* Ba2B2O5 (space group P-1): r²SCAN ΔEf -2.97 eV atom⁻¹
* triclinic Ba7AgCu8Si16O48 (space group P1): HSE06 volume 13.9 Å³ per atom